Simulation summary

Q: What does r2SCAN+rVV10 give for TlCuFe2O4 (R-3)?
A: The density ρ is 5.71 g cm⁻³, the energy relative to competing phases is 141 meV atom⁻¹ and the atomisation energy per atom is 4.65 eV atom⁻¹.

Task: estimate the r2SCAN+rVV10 result for hexagonal Sr₃PtI₄ (P6₃/m).
Answer: density ρ 5.70 g cm⁻³, energy relative to competing phases 66 meV atom⁻¹ and atomisation energy per atom 3.82 eV atom⁻¹

Q: What does PBE give for trigonal ZnF₂ (P3̄m1)?
A: The heat of formation is -2.23 eV atom⁻¹.
Experimentally, ZnF2 (P42/mnm) has a formation enthalpy of -764.4 kJ/mol (298 K, fluorine bomb calorimetry).

Task: estimate the r2SCAN+rVV10 result for K3TbAs2 (P-3m1) (remark: 4f moments left out).
Answer: magnetic moment per atom 0.00 μB/atom